Simulation summary

InBr3 in Fddd, temperature: 300 by r²SCAN -> maximum directional lattice thermal conductivity at 300 K from the Boltzmann transport equation with r2SCAN 1.30 W/mK, Tr(κ_L)/3 of the isotopically pure material at 300 K (BTE, r2SCAN functional) 1.04 W/mK, Γ_4ph/Γ_total of heat-carrying phonons at 300 K (r2SCAN, BTE) 13.0 %, phonon MFP at 50% of cumulative κ_L at 300 K from the Boltzmann transport equation with r2SCAN 18.9 nm, lattice thermal conductivity along the a axis at 300 K from the Boltzmann transport equation with r2SCAN 0.69 W/mK, κ_L along b at 300 K (r2SCAN, phonon BTE) 1.11 W/mK